Calculated properties

Formula, System, Functional, Remark, Isotropic ²⁵Mg hyperfine coupling a [MHz], Axial ²⁵Mg hyperfine coupling b (A∥ = a + 2b) [MHz]
rock-salt MgO, "Mg vacancy (VMg), charge +1, spin 3/2, about C2v symmetry, nucleus: Mg with 6 O at 2.01 to 2.23 Å, 2.23 Å from the atom with the most spin, mean of 3 alike", PBEsol on HSE06 geometries, "HSE06, which gave the structure, may spread the hole too far; the isotropic part lacks core polarization", 0.94, -0.17